Calculated properties

## CoZn (space group P6̄m2)
DFT-PBE results
total magnetic moment per atom: 0.7 μ_B/atom

## CoSnS3 (space group R3c), spins alternating (0001) planes
DFT (LDA) results
total magnetic moment per atom: 0.0 μ_B/atom

## VSSe (space group P-3m1)
PBE+D3(BJ) results
total magnetic moment per atom: 0.3 μ_B/atom

## CrS₂ (space group Fd3̄m), AFM, alternating (001) planes
DFT-PBEsol results
total magnetic moment per atom: 0.0 μ_B/atom

## cubic double perovskite CoFeLa₂O₆
DFT-PBE results
total magnetic moment per atom: 0.5 μ_B/atom

## NiAs-type CrSe (space group P6₃/mmc)
WC results
remark: not the ground state
total magnetic moment per atom: 1.9 μ_B/atom

## CoZnO2 (space group R-3m), started as C2/m
DFT (LDA) results
total magnetic moment per atom: 0.8 μ_B/atom

## CoHfNiSi₂ (space group I4̄m2), +2.4% equibiaxial strain in (110)
DFT-PBEsol results
total magnetic moment per atom: 0.1 μ_B/atom